Calculated properties

With TM, we obtain for hexagonal intermetallic BaIr2In9 (P6/mmm, hexagonal) a N(E) within ~0.4 eV of EF of 0.247 states/eV per atom. Calculations on rhombohedral intermetallic NbW2Mo3Co7 (R3m, rhombohedral) with PBEsol yield a N(E) within ~0.4 eV of EF of 1.171 states/eV per atom, a near-EF spin polarization of -4.82 % and a max. atomic spin moment ms of 0.872 μB. With HLE17, we obtain for Ta2Si5C7 (R3m) a N(E) within ~0.4 eV of EF of 0.251 states/eV per atom. With r2SCAN+rVV10, we obtain for trigonal ordered ZrSe1.6Te0.4 (P3m1, trigonal) a N(E) within ~0.4 eV of EF of 0.200 states/eV per atom. With PBEsol, we obtain for rhombohedral intermetallic Pd4Cd3 (R-3, rhombohedral) a N(E) within ~0.4 eV of EF of 0.368 states/eV per atom. Calculations on monoclinic intermetallic Au8Zn2Mg (C2/m, monoclinic) (lattice fixed to that of Au8Zn2Ga) with SOGGA11 yield a N(E) within ~0.4 eV of EF of 0.264 states/eV per atom. Calculations on tetragonal intermetallic VPd (P4/mmm, tetragonal) with SCAN yield a N(E) within ~0.4 eV of EF of 0.898 states/eV per atom. Calculations on monoclinic C4H12AuN2O6 (C2/c, monoclinic) with TM yield a N(E) within ~0.4 eV of EF of 0.111 states/eV per atom.